First-principles data

otherwise clean Si(001)-2×1, reaction SiH2Cl* → SiHCl* + H* (decomposition of an adsorbed fragment; the group's H moves to a surface Si atom that is three or more bonds from its site, and its Si atom bonds to a surface Si atom that is two bonds from its site) at the two atoms of one dimer (Ge-SiH2Cl and Ge-Cl), 2.36 nm² cell | RPBE//r2SCAN+rVV10 (remark: r2SCAN+rVV10 missed its lab check on barriers; a lower path may exist; may be too high, as neighbouring dimers tilt alike at a saddle; other bonds change too; the reference surface relaxed to a lower form) | activation barrier (largest rise from a minimum to a saddle): 1.55 eV | reverse barrier (largest rise from a minimum to a saddle): 2.22 eV